Calculated properties

rhombohedral HgZnSSe (R3m, rhombohedral) ([0001] axis strained uniaxially by +2%) was studied in HSE06@PBE, where its theoretical bandgap energy equals 1.1 eV. Within PW91, YHf2Zr (Pmm2) (+2.4% uniaxial strain along [001]) is found to have a DOS near EF (about ±0.2 eV) of 0.853 states/eV per atom and an average Fermi velocity of 2.807 10⁵ m/s. Within DFT-PBE, GaAl4Sb5 (Cm) (-1.2% biaxial strain in the (100) plane) is found to have an a-axis length of 14.61 Å, a cell parameter along the b axis of 4.358 Å, a c-axis length of 10.66 Å, a density of 4.393 g/cm^3, a mean nearest-neighbour (NN) spacing of 2.676 Å and a shortest Sb–X distance (X in the first shell) of 2.671 Å. trigonal Fe6Al2SnSi3 (P3m1, trigonal) was studied in DFT-PBE, where its E_form equals -0.3 eV per atom. rhombohedral Sb2CS (R3m, rhombohedral) was studied in DFT-PBE, where its theoretical bandgap energy equals 0.0 eV. Within LAK, hexagonal HfSiC2 (P63mc, hexagonal) (remark: doubtful: it includes the strain energy of another functional's geometry) is found to have an E_form of -0.1 eV per atom. Within PET-OMat-S (machine-learned potential), trigonal PtNi2 (P-3m1, trigonal) is found to have an E_form of 0.0 eV per atom. Within PET-OMAD-S+D3(BJ) (machine-learned potential), BaB6 (Pm-3m) (-2.4% biaxial strain in the (110) plane) is found to have a strain-induced change in total energy of 14.73 meV atom⁻¹ and a mean in-plane normal stress in the tension-positive convention of -9.556 GPa.